diamond cubic Si (Fd-3m), Ag on Si's site, charge 0, spin 1/2, about Cs symmetry, nucleus: Si with 4 Si at 2.35 to 2.36 Å, 3.78 Å from the atom with the most spin, mean of 4 alike | PBEsol on HSE06 geometries (remark: not the lowest state that a search found; not HSE06's ground state; may be spin-contaminated; sensitive to the k-mesh) | site spin magnetisation (Voronoi-cell integration): 0.030 electrons
m-HfO$_2$, nickel interstitial, charge +1, spin 1/2, about Ci symmetry, nucleus: Hf with 7 O at 2.08 to 2.24 Å and 1 Ni at 2.48 Å, 2.48 Å from the atom with the most spin, mean of 2 alike | r2SCAN on HSE06 geometries | site spin magnetisation (Voronoi-cell integration): -0.015 electrons
4H-SiC (P63mc), Ni on Si's site, 4H polytype, charge 0, spin 1, on the hexagonal site of Si, about Cs symmetry, nucleus: C with 3 Si at 1.86 Å and 1 Ni at 1.95 Å, 1.95 Å from the atom with the most spin | r2SCAN on HSE06 geometries | site spin magnetisation (Voronoi-cell integration): 0.244 electrons